Computed values

SrRuO3 [C2221], neutral Sr vacancy (10-fold site), 40-atom cell
functional: r2SCAN
electronic DOS in a window of about ±0.4 eV centered on the Fermi energy: 0.574 states/eV per atom

Al2 Mn1 V1 [P4/mmm], neutral Mn(V) center, calculated in a cell of 32 atoms
functional: r2SCAN+rVV10
remark: doubtful
electronic DOS in a window of about ±0.4 eV centered on the Fermi energy: 0.512 states/eV per atom
spin polarization near E_F: -22.54 %
total magnetic moment per cell: 27.75 μB
largest single-site spin moment (m_max): 3.293 μB

MnCo6P4 [P-6m2]
functional: PBEsol
electronic DOS in a window of about ±0.4 eV centered on the Fermi energy: 0.620 states/eV per atom
spin polarization near E_F: -27.71 %
largest single-site spin moment (m_max): 3.539 μB

In2 Ni1 Sc3 [P4/mmm]
functional: PBEsol
electronic DOS in a window of about ±0.4 eV centered on the Fermi energy: 0.726 states/eV per atom
spin polarization near E_F: 4.50 %

S2 Se5 Y5 [C2/m], Te(S) center, 1-in-6 replacement
functional: HSE06
electronic DOS in a window of about ±0.4 eV centered on the Fermi energy: 0.146 states/eV per atom

CaScS2 [R-3m]
functional: r2SCAN+D3(BJ)-ATM
electronic DOS in a window of about ±0.4 eV centered on the Fermi energy: 0.407 states/eV per atom

S8 Ta1 V1 W2 [P3m1], neutral Vac(W) center (site 2 of 2), calculated in a cell of 36 atoms
functional: PBEsol
electronic DOS in a window of about ±0.4 eV centered on the Fermi energy: 0.346 states/eV per atom
spin polarization near E_F: -12.21 %
largest single-site spin moment (m_max): 1.067 μB

Nb1 Se6 Ti2 [C2/m]
functional: r2SCAN+rVV10
electronic DOS in a window of about ±0.4 eV centered on the Fermi energy: 0.437 states/eV per atom

ordered PtGe₀.₅Si₀.₅ [Pmma], Ga(Ge) center, 25% Ga substitution
functional: MS2
electronic DOS in a window of about ±0.4 eV centered on the Fermi energy: 0.142 states/eV per atom

MgRhCu2 [P4/mmm], neutral Cu vacancy, 32-atom cell
functional: HSE06
electronic DOS in a window of about ±0.4 eV centered on the Fermi energy: 0.352 states/eV per atom

Ag7 Au2 Ga2 [C2/m]
functional: r2SCAN+SOC
electronic DOS in a window of about ±0.4 eV centered on the Fermi energy: 0.264 states/eV per atom

ScZrN [P3m1], P substituting for N, 1 in 9
functional: rVV10
electronic DOS in a window of about ±0.4 eV centered on the Fermi energy: 0.783 states/eV per atom

silver orthoarsenate (Ag₃AsO₄) [P-43n], Ni(As) center, 1-in-4 replacement
functional: r2SCAN+rVV10
electronic DOS in a window of about ±0.4 eV centered on the Fermi energy: 0.332 states/eV per atom
spin polarization near E_F: -37.34 %
total magnetic moment per cell: 4.994 μB
largest single-site spin moment (m_max): 1.912 μB

Al1 Ba2 Te4 [P2₁/m], Br(Te) center (site 1 of 3), 1-in-16 replacement
functional: r2SCAN+SOC
remark: doubtful
electronic DOS in a window of about ±0.4 eV centered on the Fermi energy: 0.122 states/eV per atom

Cu1 Ni1 Ru1 W1 [Pmmm]
functional: r2SCAN
electronic DOS in a window of about ±0.4 eV centered on the Fermi energy: 0.687 states/eV per atom
Voigt–Reuss–Hill shear modulus: 95.85 GPa
Hill-averaged Young's modulus: 256.6 GPa
ΔH_mix relative to WRuNi₂ (P4/mmm) and WRuCu₂ (P4/mmm): 5.917 meV atom⁻¹
ν (Hill average): 0.338
polycrystalline longitudinal elastic wave velocity v_l: 5.453 km/s

Ni2 Sb1 Sn1 [Pmmn], Al(Sb) center, 1-in-8 replacement
functional: HSE06
electronic DOS in a window of about ±0.4 eV centered on the Fermi energy: 0.359 states/eV per atom

Au2 Bi3 [P6₃/mmc]
functional: HSE12s
electronic DOS in a window of about ±0.4 eV centered on the Fermi energy: 0.338 states/eV per atom

tantalum disilicide (TaSi₂) [P3₁12]
functional: PBEsol
electronic DOS in a window of about ±0.4 eV centered on the Fermi energy: 0.307 states/eV per atom

V2 W1 [Fd-3m]
functional: PBEsol
electronic DOS in a window of about ±0.4 eV centered on the Fermi energy: 0.667 states/eV per atom
Voigt–Reuss–Hill shear modulus: 100.0 GPa
Hill-averaged Young's modulus: 264.9 GPa
C11: 393.8 GPa
C12: 180.2 GPa
C44: 95.74 GPa

C11b Ti₂Pd, vanadium replacing palladium, 1-in-9 replacement
functional: r2SCAN
electronic DOS in a window of about ±0.4 eV centered on the Fermi energy: 0.765 states/eV per atom
spin polarization near E_F: -5.58 %
total magnetic moment per cell: 3.637 μB
largest single-site spin moment (m_max): 2.335 μB

fluorite-type platinum dialuminide, Cr(Al) center, 1-in-16 replacement
functional: HSE12
electronic DOS in a window of about ±0.4 eV centered on the Fermi energy: 0.312 states/eV per atom
spin polarization near E_F: 2.13 %
total magnetic moment per cell: 3.765 μB
largest single-site spin moment (m_max): 3.830 μB

Ga1 N2 S1 Zr4 [P-6m2], Hf(Zr) center (site 2 of 2), 1-in-16 replacement
functional: optB88-vdW
electronic DOS in a window of about ±0.4 eV centered on the Fermi energy: 0.406 states/eV per atom

Cu3Au-type VIr₃, Cd(V) center, 1-in-8 replacement
functional: r2SCAN+SOC
electronic DOS in a window of about ±0.4 eV centered on the Fermi energy: 0.613 states/eV per atom

In2 N1 Ni6 [Fm-3m], neutral V(N) center, calculated in a cell of 36 atoms
functional: PBEsol
remark: doubtful: the average over energy may be far from the value at the Fermi level itself, and can even change the other way
electronic DOS in a window of about ±0.4 eV centered on the Fermi energy: 0.624 states/eV per atom